Calculated properties

According to r2SCAN, LT-ZrMo₂O₈ (uniaxial ε_[010] = +2%, ε⊥ = 0) has a lowest optical phonon at the zone centre (negative if imaginary) of 37.41 cm⁻¹, a mean electronic relative permittivity of 3.404 and a long-wavelength refractive index (mean over directions) of 1.845.